HSE06 hybrid DFT run on zinc-blende gallium(III) arsenide, nitrogen–vacancy complex (N_As–Vac_Ga), charge -1, spin 1, about Cs symmetry, nucleus: As with 4 Ga at 2.45 to 2.49 Å, 4.09 Å from the atom with the most spin, mean of 2 alike finished: C_Q(⁷⁵As) = 14.3 MHz, η = 0.44, spin-up minus spin-down electron count in the atom's Voronoi cell = 0.041 electrons, s contribution to the site's PAW-sphere spin magnetisation = 0.002 electrons, N_p↑ − N_p↓ in the atom's PAW sphere = 0.023 electrons
r2SCAN meta-GGA run on the (31-42) twin boundary in hcp Zr (remark: not checked against measurements) finished: Griffith work of fracture of the perfect crystal on the boundary planes = 3.59 J/m^2
transition-state theory on ωB97M-V//r²SCAN+rVV10 run on non-crystalline SiO2 with 4.1 surface OH groups per square nanometer, reaction O-H* + Ru(tmm)(CO)3 → O-Ru(CO)3(tmm·H)* (Ru(tmm)(CO)3 = tricarbonyl(trimethylenemethane)ruthenium), A = 1.45 nm², P = 10 Pa (remark: r2SCAN+rVV10 missed its lab check on sticking probabilities; one patch of a glass that a learned potential made; the product can fall back, so it assumes a further step that takes 1 s; the reference surface relaxed to a lower form; the slab has a lower form) finished: lg(r_net / s⁻¹) per site, competing pathways excluded, T = 150 °C = -3.0, lg(r_net / s⁻¹) per site, competing pathways excluded, T = 250 °C = -3.7, lg(r_net / s⁻¹) per site, competing pathways excluded, T = 350 °C = -5.3, lg(r_net / s⁻¹) per site, competing pathways excluded, T = 450 °C = -6.5
collision-limit rate theory on ωB97M-V//ωB97X-D3(BJ) run on formation of NiH(tmeda)Cl and AlH2Cl from Ni(tmeda)Cl2 and AlH3 by gas-phase ligand exchange, tmeda: tetramethylethylenediamine (remark: not checked against measurements; no saddle was found, and the real rate may be far lower; a ground state's spin is unsure; the pair may be trapped as a complex) finished: base-10 logarithm of an upper bound on the probability of reaction per collision (100 °C, high-pressure limit) = -0.2, base-10 logarithm of an upper bound on the probability of reaction per collision (200 °C, high-pressure limit) = -0.1, base-10 logarithm of an upper bound on the probability of reaction per collision (300 °C, high-pressure limit) = -0.1, base-10 logarithm of an upper bound on the probability of reaction per collision (400 °C, high-pressure limit) = -0.1
HSE06 hybrid DFT run on baddeleyite-type hafnium dioxide, fluorine–fluorine complex (F_O–F_i), charge +1, spin 1/2, on the O site with 3 Hf at a mean 2.08 Å, about C1 symmetry, nucleus: Hf with 7 O at 2.05 to 2.24 Å, 3.06 Å from the atom with the most spin (remark: a lower, rearranged state exists; the isotropic part lacks core polarization) finished: hafnium-177 hyperfine interaction tensor eigenvalue closest to zero = -6.15 MHz, hafnium-177 hyperfine interaction tensor eigenvalue with the middle absolute value = -6.48 MHz, largest-magnitude principal value of the ¹⁷⁷Hf hyperfine tensor = -6.89 MHz
HSE06 on r²SCAN geometries run on amorphous ternary oxide containing indium and gallium in a mole ratio of 1 to 1, O atom (bonded to 3 In and 1 Ga; 2.78 Å from the defect) at an O vacancy (charge 0; the missing O was bonded to 3 In and 1 Ga; nearest metals Ga at 1.7 Å, In at 2.0 Å, In at 2.5 Å, In at 2.7 Å and In at 3.2 Å) (remark: such values missed their lab check; a learned potential made the glass; it may ionize in a larger cell) finished: oxygen-17 quadrupolar coupling C_Q = -1.44 MHz
r²SCAN+rVV10 run on MoCl5 adsorbate on OH/NH-terminated β-Si3N4(0001) (6.0 OH nm⁻², 6.0 NH nm⁻²), molecularly adsorbed at 0.67 per nm² (remark: the surface is metastable, as it has a lower form; a bond of the surface opens) finished: energy cost of deforming the surface to its adsorbed geometry = 2.13 eV, adsorbate deformation energy = 1.16 eV, interaction energy between the deformed adsorbate and the deformed surface = -4.78 eV, nonlocal dispersion component of E_ads = -0.53 eV, ZPE change on adsorption = 0.03 eV, highest harmonic wavenumber of the adsorbate = 417 cm-1
r2SCAN meta-GGA run on Ga0.75Sc0.25N (wurtzite), B content 4.17% of cation sites, 0 GPa, one Ga34Sc12B2N48 quasirandom supercell, spatially uniform +P to −P switching through P6_3/mmc (remark: the same calculation in r2SCAN+rVV10 missed its lab check; real films switch at far lower fields) finished: theoretical intrinsic coercivity from the steepest slope of the polarization-reversal path, forward = 22.8 MV/cm, intrinsic coercive field for backward switching, from the steepest slope of the energy path = 23.0 MV/cm
r2SCAN meta-GGA run on silver solute at the Σ3[1-10](111) symmetrical tilt grain boundary in body-centered cubic molybdenum, ground-state solute position, one solute per 0.69 nm² of boundary finished: shortest Ag-Mo distance from the solute = 2.84 Å, Bader charge of the Ag solute = -0.55 e, Ag solute Voronoi volume = 18.7 Å3
r2SCAN meta-GGA run on amorphous InGaZnO4 of low density (4.75 g/cm³), Ga atom (bonded to 4 O; 3.95 Å from the defect) at interstitial H (charge -1; as a hydroxyl; nearest metals Zn at 2.5 Å, Zn at 2.5 Å, Zn at 3.2 Å, Ga at 3.6 Å and In at 3.6 Å) (remark: such values missed their lab check; a learned potential made the glass; metals trap two of the electrons, and in HSE06 such forms are almost never as stable as charge +1) finished: C_Q (e²qQ/h) of ⁷¹Ga = 28.7 MHz, quadrupole asymmetry parameter η = 0.88
PBE0-D3(BJ)//ωB97X-D3(BJ) run on the gas-phase dissociation SiH(NEt2)2 → SiH(NEt2) + NEt2 (remark: not checked against measurements) finished: bond dissociation energy (BDE) at 0 K = 2.22 eV
HSE06 on r²SCAN geometries run on amorphous indium gallium zinc oxide with an atomic ratio of In:Ga:Zn = 1:3:6, O atom (bonded to 2 Ga and 1 Zn; 3.43 Å from the defect) at an O vacancy holding one H (charge +1; as H on metal; the missing O was bonded to 1 Ga and 3 Zn; nearest metals Zn at 1.7 Å, Zn at 1.9 Å, Zn at 2.2 Å, Ga at 2.9 Å and Zn at 2.9 Å) (remark: such values missed their lab check; a learned potential made the glass) finished: oxygen-17 quadrupolar coupling C_Q = 4.63 MHz
r²SCAN with HSE06 band edges run on tetragonal zirconium oxide, tungsten interstitial (W_i), growth conditions chosen to minimise the dopant's formation energy, W chemical potential 0 eV referenced to the element (remark: a lower state may be missing; not checked against measurements) finished: E_form at the VBM (q = +3) = -5.65 eV, E_form at the VBM (q = +2) = -2.80 eV
scalar-relativistic MP2 run on Ca–Cr pair (neutral atoms, isolated), lowest-energy state found, with respect to the isolated atoms (remark: not checked against measurements; far from CCSD(T), as second order isn't enough) finished: V(r = 1.3 Å) = 18.04 eV, V(r = 1.4 Å) = 11.88 eV, V(r = 1.8 Å) = 3.508 eV
detailed balance with unit sticking on RPBE//rev-vdW-DF2 run on Si3H8 on (110)-oriented tetragonal MoSi2 with a mixed Mo/Si terminating layer (remark: the same calculation in rev-vdW-DF2 missed its lab check on binding energies; an adsorbate has partly split) finished: desorption rate constant at 200 °C, log10(k/s⁻¹) = -0.2, desorption rate constant at 300 °C, log10(k/s⁻¹) = 3.2, desorption rate constant at 400 °C, log10(k/s⁻¹) = 5.5
r²SCAN+rVV10 run on wurtzite GaN co-doped with Mg (16.7% of cation sites) and Si (16.7% of cation sites), 0 GPa, one Ga32Mg8Si8N48 quasirandom supercell, spatially uniform +P to −P switching through P6_3/mmc finished: average volume per cation in the transition-state structure = 21.45 Å3, c/a ratio at the transition state = 1.367, calculated electronic band gap (at the transition state) = 1.97 eV
PBE0-D3(BJ)//ωB97X-D3(BJ) run on gas-phase dissociative ionization e⁻ + NHtBu → NtBu + H⁺ + 2 e⁻, parent molecule: tert-butylaminyl radical (remark: not checked against measurements) finished: thermodynamic threshold energy at 0 K = 17.20 eV
PBEsol + Boltzmann transport with a constant mean free path run on CoSn-type RhPb, relaxed using the r2SCAN functional (remark: the same calculation in r2SCAN missed its lab check; so anisotropic that a polycrystal's value can lie far from the mean) finished: ordinary R_H (B ∥ a, B → 0, 295 K) = 0.153 ×10⁻¹⁰ m³/C, ordinary part of the weak-field Hall coefficient at 295 K for H//c (R_H < 0 if electron-like) = -23.1 ×10⁻¹⁰ m³/C, direction-averaged ordinary low-field Hall coefficient R_H at 295 K (negative for electrons) = -7.61 ×10⁻¹⁰ m³/C
transition-state theory on r²SCAN+rVV10 run on bare Cu(111), tetrakis(tert-butoxo)hafnium adsorbed on a full inhibitor layer of butanethiol (bound by BuSH → C4H9S* + ½ H2; 6.1 per nm²), less one molecule per cell,, 1.48 nm² cell (remark: not checked against measurements; with estimated vibrations) finished: log10 of the molecular desorption rate constant in s⁻¹ at 150 °C = 11.7
r²SCAN+rVV10 with HSE06 band edges run on 2H-WS2 (P63/mmc), Al on W's site, with the pure elements as reservoirs (remark: a lower state may be missing; not checked against measurements) finished: defect formation energy with E_F halfway between the VBM and CBM = 2.58 eV, equilibrium charge state for a mid-gap Fermi level = -1 e
r²SCAN+rVV10 run on wurtzite GaN with Mg on 12.5% of the cation sites and Zr on 12.5% of the cation sites, stress-free, one quasi-random Ga36Mg6Zr6N48 cell (remark: not checked against measurements) finished: lattice constant a = 3.262 Å, c-axis lattice constant = 5.195 Å
r²SCAN molecular dynamics run on Si2N2O, recoiling O atom, sinoite structure, axes c < b < a, bonded to 2 Si, 200-atom cell at 0 K, kicked along [0.31 -1 -0.4], 80° from pointing at a bonded neighbour, on a line that passes 0.8 Å from the N atom 4.1 Å ahead, one trajectory after a recoil of 13.1 eV finished: time at which the potential energy reaches its maximum = 39.1 fs, displacement of the primary knock-on atom from its lattice site at maximum potential energy = 2.47 Å, d_min(N–N) reached in the cell = 2.57 Å, shortest N-O interatomic distance in the supercell during the trajectory = 1.42 Å, shortest N-Si interatomic distance in the supercell during the trajectory = 1.66 Å, d_min(O–O) reached in the cell = 2.30 Å
HSE06-D3(BJ)//r²SCAN+rVV10 run on Si(111) capped by a monolayer of H, one on each topmost Si, etch step (*Si)SiCl3 + Cl(g) → *Si• + SiCl4(g) (Cl• breaking the last Si-Si back bond), 1.15 nm^2 surface supercell (remark: not checked against measurements; its electronic state is in doubt; without the halogen atom's spin-orbit coupling) finished: reactant adsorption energy before reaction (negative means binding) = -0.18 eV
HISS run on Si dangling bond with one Ge, one O and one Si neighbour near the interface of HfO2/SiO2 on (001)-oriented Si0.75Ge0.25 strained to Si, 0.6 Å into the Si0.75Ge0.25 from interface 1, the upper (001) face of Si0.75Ge0.25 against SiO2, total charge 0, reaction: Si• + HF → Si-F + H (remark: one path at one site in one model; the released atom ends up bonded, not free; an end point may not be fully relaxed; not checked against measurements) finished: activation energy of the reverse reaction = 2.01 eV